Simulation summary

When PbSr3Se4 (Pmmm) is calculated with GAM, the calculated E_g^dir is 2.148 eV.
We ran PBEsol on Ni2Mn (Fd-3m) (remark: not the ground state) and found that its elastic stiffness coefficient c44 is 107.5 GPa, its largest atomic spin magnetic moment is 3.654 μ_B, its ν_VRH is 0.280, its longitudinal sound speed in the polycrystalline material is 6.068 km/s, its polycrystalline shear wave velocity is 3.353 km/s and its elastic Debye temperature θ_D is 490.5 K.
We ran LDA on BaSr2SiO5 (Fmmm) (remark: doubtful) and found that its electron effective mass m* is 0.41 mₑ.
We ran SevenNet-l3i5 (machine-learned potential) on CdZn4Te5 (R3m) and found that its bulk modulus is 42 GPa.